1. InHg2AgSe4 (Cm): r2SCAN+rVV10 average Bader volume of Ag 23.9 Å^3, average Bader volume of Hg 26.9 Å^3, average Bader volume of In 21.5 Å^3, average Bader volume of Se 31.5 Å^3
2. Zn4RhMn (Immm): DFT-r2SCAN ΔHf -0.28 eV atom⁻¹
3. C14H12Fe2N2O6 (P2_1/c): r2SCAN+rVV10 calculated smallest direct gap 2.57 eV
4. MgPd6Zn (P4/mmm): DFT-r2SCAN interband contribution to ε2 at 3 eV 9.8, interband contribution to ε2 at 5 eV 4.9
5. NaTlCdF6 (P42nm): DFT-r2SCAN shortest Tl–F bond length 2.17 Å, shortest Cd–F bond length 2.21 Å, shortest Na–F bond length 2.25 Å
6. NpKGeBr6 (P-31c): r2SCAN+rVV10 volume magnetization μ0M 0.15 T
7. Sr3LaV2O8 (Amm2): r2SCAN+U average Bader volume of Sr 16.0 Å^3, average Bader volume of La 18.4 Å^3, average Bader volume of V 7.1 Å^3, average Bader volume of O 13.3 Å^3
8. Ca4Si2O7F2 (P21/c): DFT-r2SCAN average Bader volume of Ca 12.0 Å^3, average Bader volume of Si 2.9 Å^3, average Bader volume of O 17.2 Å^3, average Bader volume of F 14.6 Å^3